{"formula": "cubic indium monophosphide", "sg": "F-43m, No. 216", "case": "vacancy-assisted diffusion of substitutional iron on indium sites, path: the lowest for long-range travel, charge -3", "xc": "r2SCAN", "remark": "a rival form or path lies close; this method missed its lab check", "lowest principal component of the activation elastic dipole tensor, transition state minus the orientation average of the ground state (positive if the crystal expands) [eV]": -2.9, "intermediate principal value of the saddle-point elastic dipole tensor relative to the orientation-averaged ground state (positive = expansive) [eV]": -1.0, "ΔP_max, largest principal elastic dipole of the transition state after subtracting the orientation-averaged ground-state dipole (positive for dilatation of the crystal) [eV]": 4.1}
{"formula": "zinc-blende ZnS", "case": "migration of the platinum interstitial, path: the lowest for long-range travel, charge 0", "xc": "HSE06", "remark": "not checked against measurements", "lowest principal component of the activation elastic dipole tensor, transition state minus the orientation average of the ground state (positive if the crystal expands) [eV]": -6.1, "intermediate principal value of the saddle-point elastic dipole tensor relative to the orientation-averaged ground state (positive = expansive) [eV]": -2.6, "ΔP_max, largest principal elastic dipole of the transition state after subtracting the orientation-averaged ground-state dipole (positive for dilatation of the crystal) [eV]": 2.9}
{"formula": "rhombohedral lanthanum aluminium oxide", "case": "migration of the silver interstitial, path: the lowest for long-range travel, charge +2", "xc": "HSE06", "remark": "rough, as the host's stress is far from linear; the supercell may bias an open shell's anisotropy; depends on the cell's size; not checked against measurements", "lowest principal component of the activation elastic dipole tensor, transition state minus the orientation average of the ground state (positive if the crystal expands) [eV]": -0.2, "intermediate principal value of the saddle-point elastic dipole tensor relative to the orientation-averaged ground state (positive = expansive) [eV]": 6.2, "ΔP_max, largest principal elastic dipole of the transition state after subtracting the orientation-averaged ground-state dipole (positive for dilatation of the crystal) [eV]": 11.6}
{"formula": "quartz-type germanium(IV) oxide", "case": "migration of the arsenic interstitial, path: the lowest for long-range travel, charge -1", "xc": "HSE06", "remark": "a rival form or path lies close; not checked against measurements", "lowest principal component of the activation elastic dipole tensor, transition state minus the orientation average of the ground state (positive if the crystal expands) [eV]": -2.6, "intermediate principal value of the saddle-point elastic dipole tensor relative to the orientation-averaged ground state (positive = expansive) [eV]": -0.6, "ΔP_max, largest principal elastic dipole of the transition state after subtracting the orientation-averaged ground-state dipole (positive for dilatation of the crystal) [eV]": 10.8}
{"formula": "anatase titanium(IV) oxide", "case": "migration of the bromine interstitial, path: the lowest for long-range travel, charge +1", "xc": "r2SCAN", "remark": "not checked against measurements", "lowest principal component of the activation elastic dipole tensor, transition state minus the orientation average of the ground state (positive if the crystal expands) [eV]": -7.7, "intermediate principal value of the saddle-point elastic dipole tensor relative to the orientation-averaged ground state (positive = expansive) [eV]": 0.7, "ΔP_max, largest principal elastic dipole of the transition state after subtracting the orientation-averaged ground-state dipole (positive for dilatation of the crystal) [eV]": 17.7}
{"formula": "HfSiO4", "sg": "I41/amd", "case": "Mn migration by the interstitial mechanism, path: the lowest for long-range travel along one line, charge +3", "xc": "HSE06", "remark": "the supercell may bias an open shell's anisotropy; not checked against measurements", "lowest principal component of the activation elastic dipole tensor, transition state minus the orientation average of the ground state (positive if the crystal expands) [eV]": -2.8, "intermediate principal value of the saddle-point elastic dipole tensor relative to the orientation-averaged ground state (positive = expansive) [eV]": 1.3, "ΔP_max, largest principal elastic dipole of the transition state after subtracting the orientation-averaged ground-state dipole (positive for dilatation of the crystal) [eV]": 3.5}
{"formula": "3C-gallium monophosphide", "case": "migration of the indium interstitial, path: the lowest for long-range travel, charge +1", "xc": "PBEsol", "remark": "a rival form or path lies close; not checked against measurements", "lowest principal component of the activation elastic dipole tensor, transition state minus the orientation average of the ground state (positive if the crystal expands) [eV]": -4.4, "intermediate principal value of the saddle-point elastic dipole tensor relative to the orientation-averaged ground state (positive = expansive) [eV]": -2.9, "ΔP_max, largest principal elastic dipole of the transition state after subtracting the orientation-averaged ground-state dipole (positive for dilatation of the crystal) [eV]": 5.6}
{"formula": "Si2N2O", "sg": "Cmc21", "case": "S migration by the interstitial mechanism, path: the lowest for long-range travel along one line, charge 0", "xc": "HSE06", "remark": "a rival form or path lies close; not checked against measurements", "lowest principal component of the activation elastic dipole tensor, transition state minus the orientation average of the ground state (positive if the crystal expands) [eV]": 2.3, "intermediate principal value of the saddle-point elastic dipole tensor relative to the orientation-averaged ground state (positive = expansive) [eV]": 4.6, "ΔP_max, largest principal elastic dipole of the transition state after subtracting the orientation-averaged ground-state dipole (positive for dilatation of the crystal) [eV]": 25.1}